{"formula": "ordered Ga0.5Al0.5As0.25P0.75", "sg": "Fmm2, No. 42", "xc": "DFT-r2SCAN", "theoretical band gap [eV]": 1.73}
{"formula": "alpha-PbF2", "sg": "Pnma", "xc": "rVV10", "theoretical band gap [eV]": 4.25, "measured": "PbF2 (cubic, Fm-3m): band gap = 5.0 eV"}